Formula & Symmetry & System & Theory & Remark & Result \\
\hline
GaAs & F-43m & interstitial O at the As core of the Frank partial of vacancy type, Burgers vector 1/3⟨111⟩, line along ⟨110⟩, fault plane (111), lowest core structure found, one defect per 16.0 Å of line & dielectric-dependent r2SCAN hybrid on r2SCAN geometries & the same calculation in r2SCAN missed its lab check in Si & Eb to the dislocation (q = 0, Eb > 0 attractive) 1.32 eV \\
Al,H-codoped t-ZrO2 (P42/nmc) with 6.25% Al on the cation sublattice and 3.12% H on the anion sublattice & - & no applied stress, one SQS realization with cell contents Zr30Al2O62H2 & DFT-LDA & not checked against measurements & smallest of the three pseudocubic lattice parameters 5.010 Å; middle pseudocubic lattice parameter 5.012 Å; largest pseudocubic lattice parameter 5.105 Å \\